We ran DFT-r2SCAN on the (110) surface of Sr21La6O26 [I4/mmm] and found that its work function is 2.92 eV.
When La2Sb2O7 [Fd-3m] is calculated with DFT-r2SCAN, the least plasma energy over polarisations is 1.82 eV, the ratio of the second-greatest to the greatest of the three principal plasma energies is 1, the share of sunlight that a flat surface absorbs is 77 %, the transmittance of daylight through a film 10 nm thick is 77 %, the plasmonic quality −ε1/ε2 at 633 nm is 0.00 and the reflectance at 633 nm is 15 %.
When cubic MgSb₃ [#229] is calculated with r2SCAN+rVV10, the bulk modulus is 58 GPa.
We ran Boltzmann equation in r2SCAN on tetragonal SrTiPd₂Sb₂ [#122] (temperature: 300) and found that its mean lattice thermal conductivity in r2SCAN at 300 K is 1.44 W/(m K), its lattice thermal conductivity in its worst direction at 300 K by the Boltzmann equation in r2SCAN is 1.36 W/(m K), its ratio of the best direction's lattice thermal conductivity to the worst's at 300 K by the Boltzmann equation in r2SCAN is 1.17, its mean width of the phonons, as a share of their frequency, at 300 K by the Boltzmann equation in r2SCAN is 1.80 % and its share of the lattice thermal conductivity that is tunnelling between modes at 300 K by the Boltzmann equation in r2SCAN is 12.00 %.
When Y3N2 [Pnma] is calculated with DFT-r2SCAN, the volume is 18.3 Å³/atom.
We ran DFT-r2SCAN on rhombohedral dicalcium nitride [#166] (spin-orbit: if heavy) and found that its resistivity at 300 K of a square wire 8 nm wide in r2SCAN, with any correction for spin-orbit coupling is 26.1 μΩ cm.
When monoclinic SrLu₃AlSiO₉ [#14] is calculated with DFT-HSE06, the computed band gap is 5.83 eV.
When monoclinic molybdenum dioxide is calculated with r2SCAN, from the optical spectrum, the plasma energy of the free electrons is 2.45 eV.
When orthorhombic ScSbS₃ [#62] is calculated with r2SCANh, the formation energy is -1.22 eV/atom.
When hexagonal TiRe₄N₃ [#187] is calculated with Meep, on r2SCAN, the wire-grid extinction ratio at 365 nm is 58.2 dB and the wire-grid transmittance at 365 nm is 59 %.
We ran r2SCAN+rVV10 on 1T-molybdenum disulfide [#164] and found that its net magnetic moment is 0.00 μB/atom.
When hexagonal Ti₄SnC₃ (101̄2) [#194] is calculated with DFT-PBEsol, the surface energy is 2.27 J/m2.
We ran r2SCAN+D4 on ZrO(SeO3) [Pnma] (remark: without LO-TO splitting) and found that its highest zone-center phonon frequency is 963 cm-1.
We ran r2SCAN+U on Ni3O4 [Cmmm] and found that its free path beyond which half of the heat is carried at 300 K by the Boltzmann equation in r2SCAN+U is 59.2 nm, its share of the heat-carrying phonons' scattering that is by four-phonon collisions at 300 K by the Boltzmann equation in r2SCAN+U is 3.5 % and its rise in the lattice thermal conductivity in r2SCAN+U at 300 K with one isotope of each element is 4.0 %.
We ran r2SCAN+rVV10 on tetragonal LiCu₂ZnTe₄ [#121] and found that its width of the clear window above the lowest plasmon is 0.00 eV, its width of the hyperbolic range of photon energy is 0.00 eV, its chroma C* is 39, its lightness L* is 51, its redness a* is 21 and its yellowness b* is 33.
When orthorhombic germanium diselenide [#43] is calculated with r2SCAN+rVV10, the net magnetic moment is 0.00 μB/atom.
When gallium arsenide is calculated with strained cells' stresses (r2SCAN), the longitudinal modulus, as AMSET was given it is 136 GPa.
When PbAlAsO6 [P312] is calculated with r2SCAN+rVV10, the net magnetic moment is 0.00 μB/atom.
When PtVO4 [Pc] is calculated with r2SCAN+U, the formation energy is -1.57 eV/atom.
In experiments on AlF3 (phase not stated), the thermal conductivity is 0.31 W/(m K) (cross-plane, 0.194-0.544 um film on sapphire). When α-AlF3 [R-3c] (temperature: 300) is calculated with DFT-r2SCAN, the lattice thermal conductivity along c at 300 K by the Boltzmann equation in r2SCAN is 25.52 W/(m K) and the rise in the lattice thermal conductivity in r2SCAN at 300 K with one isotope of each element is 0 %.
When rhombohedral La₃SnO₆ [#148] is calculated with DFT-r2SCAN, the shear modulus is 38 GPa and the Young's modulus is 103 GPa.
When tetragonal CsIn₃Sb₂Te₂ [#119] is calculated with r2SCAN+rVV10, the density is 5.43 g/cm³, the energy above competing phases is 22 meV/atom and the cohesive energy is 2.95 eV/atom.
We ran DFT-r2SCAN on orthorhombic HfNbMoGa₂ [#65] and found that its volume is 16.8 Å³/atom.
We ran DFT-r2SCAN on tetragonal Li₃MgPt₂H₁₂ [#115] and found that its formation energy is -0.35 eV/atom.
When monoclinic Mg₂Fe₃Si₃N₈ [#5] is calculated with DFT-r2SCAN (remark: the magnetic order is undecided), the largest atomic moment is 3.27 μB, the magnetisation is 0.27 T, the size of the spin polarisation at Fermi level is 100 % and the lead of parallel spins over the best other order is -324 meV per magnetic atom.
We ran DFT-r2SCAN on tetragonal LaGd₄Y₃O₈Te₂F₄ [#99] and found that its formation energy is -3.72 eV/atom.
We ran r2SCAN+U+rVV10 on vacancy-ordered double perovskite potassium hexachlorotitanate and found that its net magnetic moment is 0.00 μB/atom.
We ran DFT-r2SCAN on rhombohedral TlYTe₂ [#166] (temperature: 300) and found that its lattice thermal conductivity along c at 300 K by the Boltzmann equation in r2SCAN is 0.90 W/(m K).
When cubic SiC₄ [#224] (temperature: 900, bands: hse06, carriers: holes, doping: 19) is calculated with strained cells' stresses (r2SCAN), the longitudinal modulus, as AMSET was given it is 122 GPa.
As measured, Mo2BC (Cmcm) has a density of 8.74 g/cm³ (from unit cell). We ran DFT-PBEsol on orthorhombic molybdenum borocarbide [#63] and found that its density is 8.76 g/cm³, its energy above competing phases is 52 meV/atom and its states at Fermi level is 0.36 per eV per atom.
We ran DFT-r2SCAN on orthorhombic ordered SnTe₀.₂S₀.₈ [#62] and found that its lattice thermal conductivity along c at 300 K by the Boltzmann equation in r2SCAN is 1.11 W/(m K).
When orthorhombic Mn₂Si₁₃C₁₁N₄ [#36] is calculated with DFT-HSE06, the computed least direct gap is 3.67 eV.